adlayer of NO on the Si-terminated (110) surface of Mo₃Si, 1.35 nm² cell
functional: r²SCAN+rVV10//rev-vdW-DF2
remark: not checked against measurements; the surface itself rearranges; may be too high, as it was run without spin
mean energy of adsorption per adsorbed species at 11.8 nm⁻² (more negative = stronger binding, zero = unbound): -1.90 eV
mean energy of adsorption per adsorbed species at 13.3 nm⁻² (more negative = stronger binding, zero = unbound): -1.71 eV
mean energy of adsorption per adsorbed species at 14.0 nm⁻² (more negative = stronger binding, zero = unbound): -1.64 eV